DFT results

1. La2PdPt3Ga4 in P-4m2: r2SCAN meta-GGA (remark: elastically unstable) density 10.6 g/cm³
2. CeOBr in P4/nmm: r2SCAN+rVV10 density 6.32 g/cm³
3. Ba2ScUO6 in Fm-3m: r2SCAN+U density 7.04 g/cm³
4. orthorhombic ZnPtSi in Pnma, orthorhombic: r2SCAN meta-GGA density 10.1 g/cm³
5. trigonal Nb₃AtBr₇ in P3m1, trigonal: r2SCAN+rVV10 density 5.57 g/cm³, formation energy with spin-orbit coupling -0.996 eV/atom
6. monoclinic ScMgCuTe₃ in P2₁/m, monoclinic: r2SCAN+rVV10 (remark: elastically unstable) density 5.67 g/cm³
7. monoclinic TiCoF₆ in C2/m, monoclinic: r2SCAN+U density 3.32 g/cm³
8. rhombohedral Co₈MnY₃ in R3m, rhombohedral: r2SCAN meta-GGA density 7.44 g/cm³
9. monoclinic Al₂CaGeO₆ in C2/c, monoclinic: r2SCAN meta-GGA density 3.57 g/cm³
10. Zn2Ga in I4/mmm: r2SCAN meta-GGA (remark: elastically unstable) density 6.95 g/cm³
11. hexagonal Bi₃SiO₇ in P6₃, hexagonal: r2SCAN meta-GGA density 8.32 g/cm³
12. YBiF6 in Fm-3m: r2SCAN meta-GGA density 3.90 g/cm³